Calculations on KLi9Ba17Sc9Ge12Si6 (space group Pmm2) with r2SCAN+rVV10 yield a mean formation energy of a set of vacancies of 1.73 eV.
Calculations on cubic Laves phase ScFe2 with r²SCAN yield a mean formation energy of a set of vacancies of 2.57 eV.
Calculations on ZrCu5 (space group F-43m, cubic) with r²SCAN yield a mean formation energy of a set of vacancies of 1.30 eV.
Calculations on SmYGe2 (space group Pmn2_1, orthorhombic) with r²SCAN yield a mean formation energy of a set of vacancies of 1.97 eV.
With r²SCAN, we obtain for Ca2Au3Sb (space group Pmm2, orthorhombic) a mean formation energy of a set of vacancies of 0.79 eV.
Calculations on Nb4MnGaSi2 (space group I4/mcm, tetragonal) with r²SCAN yield a mean formation energy of a set of vacancies of 2.38 eV.